First-principles data

- ScAgZnAl in F-43m, (110)-oriented surface, 6.8 Å film: r2SCAN+SOC average DOS within approximately ±0.2 eV of the Fermi level 0.594 states/eV per atom
- SrZn2InGa in I4mm: PBEsol average DOS within approximately ±0.2 eV of the Fermi level 0.342 states/eV per atom, VRH shear modulus G 25.06 GPa, Hill-averaged Young's modulus 65.23 GPa, C11 104.4 GPa, C12 16.19 GPa, C13 40.94 GPa
- Ca3Mg2Al7 in C2/m, (100)-oriented surface, 4.6 Å film: HSE06 (remark: doubtful) average DOS within approximately ±0.2 eV of the Fermi level 0.413 states/eV per atom
- Ta5W in Cmmm: PBEsol average DOS within approximately ±0.2 eV of the Fermi level 1.101 states/eV per atom
- MgZrCo2 in Fm-3m, (110)-oriented surface, 6.5 Å film: PBEsol average DOS within approximately ±0.2 eV of the Fermi level 0.840 states/eV per atom
- YPdBi2 in P4/nmm, (100) surface, 9.2 Å film: BLYP (remark: doubtful) average DOS within approximately ±0.2 eV of the Fermi level 0.524 states/eV per atom
- Ag2Al in Cm, (010)-oriented surface, 4.4 Å film: r2SCAN average DOS within approximately ±0.2 eV of the Fermi level 0.405 states/eV per atom
- Rb2CoF4 in I4/mmm, (001)-oriented surface, 13.7 Å film: PBEsol average DOS within approximately ±0.2 eV of the Fermi level 0.755 states/eV per atom, spin polarisation in the vicinity of the Fermi level -100 %, largest single-site spin moment (m_max) 2.613 μB
- CoPt2 in I4/mmm, (100)-oriented surface, 4.0 Å film: HSE06 average DOS within approximately ±0.2 eV of the Fermi level 0.269 states/eV per atom, spin polarisation in the vicinity of the Fermi level -5.41 %, largest single-site spin moment (m_max) 2.443 μB
- V5Cu in Cmmm, (010) surface, 18.0 Å film: BEEF-vdW average DOS within approximately ±0.2 eV of the Fermi level 1.439 states/eV per atom
- ScNiCu in Cmcm: HSEsol average DOS within approximately ±0.2 eV of the Fermi level 0.479 states/eV per atom
- CoPt2Cu in R3m, (11-20)-oriented surface, 4.0 Å film: PBEsol (remark: doubtful) average DOS within approximately ±0.2 eV of the Fermi level 1.234 states/eV per atom, spin polarisation in the vicinity of the Fermi level -54.16 %
- IrCo2Al in P4/mmm, (110)-oriented surface, 9.2 Å film: LDA average DOS within approximately ±0.2 eV of the Fermi level 1.475 states/eV per atom, spin polarisation in the vicinity of the Fermi level -12.42 %, largest single-site spin moment (m_max) 0.832 μB
- CrCo5 in C2/m: PBEsol+SOC (remark: doubtful) average DOS within approximately ±0.2 eV of the Fermi level 1.337 states/eV per atom, largest single-site spin moment (m_max) 1.361 μB, highest atom-resolved orbital moment mL in absolute value 0.050 μB
- CaPdAgSi2 in I-4m2: HSEsol average DOS within approximately ±0.2 eV of the Fermi level 0.359 states/eV per atom
- Hf5RuRh4 in P4/mmm: HSE06 average DOS within approximately ±0.2 eV of the Fermi level 0.508 states/eV per atom
- ScZr8 in P6/mmm, (10-10)-oriented surface, 22.3 Å film: LDA average DOS within approximately ±0.2 eV of the Fermi level 1.072 states/eV per atom
- TaWMo in Fmm2, (100)-oriented surface, 4.8 Å film: PBEsol average DOS within approximately ±0.2 eV of the Fermi level 1.399 states/eV per atom
- La3Ni4Si2 in C2/m, (010)-oriented surface, 4.0 Å film: HSE12 average DOS within approximately ±0.2 eV of the Fermi level 0.378 states/eV per atom
- Zr2ZnN in Cmcm, (100) surface, 4.9 Å film: r2SCAN average DOS within approximately ±0.2 eV of the Fermi level 0.904 states/eV per atom
- Fe3Al2 in Fdd2: r2SCAN average DOS within approximately ±0.2 eV of the Fermi level 0.522 states/eV per atom, spin polarisation in the vicinity of the Fermi level -51.68 %, largest single-site spin moment (m_max) 2.486 μB
- SrAu6Si in R-3m, (10-10) surface, 3.9 Å film: r2SCAN+rVV10 average DOS within approximately ±0.2 eV of the Fermi level 0.263 states/eV per atom
- Ta2PtAl3 in P6_3/mmc, (10-10)-oriented surface, 4.5 Å film: r2SCAN average DOS within approximately ±0.2 eV of the Fermi level 0.907 states/eV per atom
- Ta3WMo8 in Immm, (001)-oriented surface, 14.3 Å film: r2SCAN+rVV10 average DOS within approximately ±0.2 eV of the Fermi level 0.648 states/eV per atom